According to HISS+SOC, hexagonal calcium platinum gold phosphide (Ca₂PtAuP₂) (#187) (+4.5% isotropic strain within the (001) plane) has a cell volume per atom of 21.5 Å³ per atom.
In the lab, MgO (NaCl type, Fm-3m) shows a formation enthalpy of -601.7 kJ/mol (298 K). At the GGA-PBEsol level, MgO (R3m) shows a heat of formation of -2.64 eV per atom.
At the GGA-PBEsol level, rhombohedral GaAl₄As₃Sb₂ (#160) shows a lowest zone-center optical phonon frequency (negative if imaginary) of 37.19 cm-1, a mean phonon thermal conductivity κ_ph at a temperature of 300 K of 25.30 W/m·K, a κ_L (⊥ c, 300 K) of 29.98 W/m·K and an isotropic average of the lattice thermal conductivity tensor at 300 K in the absence of isotopic disorder of 25.64 W/m·K.
According to optB88-vdW, tetragonal NbSi₂C₃ (#119) has a cell volume per atom of 11.9 Å³ per atom.
At the HISS level, orthorhombic intermetallic Ru₂Pt (#71) (remark: without LO-TO splitting) shows a highest phonon wavenumber at q = 0 (without LO–TO splitting) of 215 cm-1.
At the HSE06+D3 level, SrCaBr4 (P2/m) shows a calculated E_gap of 5.62 eV.
At the HSE level, monoclinic intermetallic Co₅Ir (#12) shows a density of electronic states g(E) within roughly 0.2 eV on either side of the Fermi level of 0.248 states/eV per atom, a spin polarisation near the Fermi level of -17.16 % and a maximum atom-resolved spin moment of 2.279 μB.
At the MACE-MPA-0+D3(BJ) (machine-learned potential) level, monoclinic Sr₂Bi₂O₂S₃ (#12) (remark: without LO-TO splitting) shows a highest phonon wavenumber at q = 0 (without LO–TO splitting) of 573 cm-1.